1. BaPbUCoO6 [#216]: DFT-HSE06 (remark: doubtful: it includes the strain energy of another functional's geometry) energy of mixing from Ba2UCoO6 and Pb2UCoO6 in the Fm-3m structure 0.654 meV/atom